Computed values

rev-vdW-DF2 run on *RhH(CO)4 → *Rh(CO)4 + *H on CO*-precovered Rh(111), 7.9 CO* nm⁻², slab area 1.01 × 10⁻¹⁴ cm² per cell (remark: this method missed its lab check on clean surfaces' barriers; only an estimate, as no saddle converged) finished: energy of the transition state relative to the gas-phase reactant = -2.43 eV
RPBE//rev-vdW-DF2 run on *HCOOH → *COOH + *H on CH3*-precovered Ru(0001), 5.9 CH3* nm⁻², slab area 1.02 × 10⁻¹⁴ cm² per cell (remark: any barrier to entering the layer is left out) finished: energy of the transition state relative to the gas-phase reactant = 0.76 eV
RPBE//rev-vdW-DF2 run on HI* dissociation into H* and I* on (CH3)3CN-covered Mo(110) ((CH3)3CN coverage 2.9 nm⁻²), slab area 1.75 × 10⁻¹⁴ cm² per cell (remark: any barrier to entering the layer is left out; the saddle is mainly another motion than the bond's breaking) finished: energy of the transition state relative to the gas-phase reactant = 0.52 eV
r2SCAN+rVV10//rev-vdW-DF2 run on reaction Ir(MeCp)(cod)* → Ir(MeCp)* + cod* on Ir(211) precovered with 5.5 H per nm², 1.82 nm² cell, cod: 1,5-cyclooctadiene (remark: the same calculation in rev-vdW-DF2 missed its lab check on clean surfaces' barriers; the barrier may be far too high, as the path may not begin at the reactant's lowest pose; a lower path may have been missed; any barrier to entering the layer is left out) finished: energy of the transition state relative to the gas-phase reactant = -2.94 eV